Computed values

With HSE06, we obtain for M'-gadolinium orthotantalate a calculated widest gap near the Fermi level of 5.646 eV, a calculated gap between filled and empty levels of 5.646 eV and a largest spin moment on one atom of 6.843 μB.
Calculations on ordered WSe1.5Te0.5 (#10) with sX-LDA yield a calculated smallest direct gap of 1.266 eV.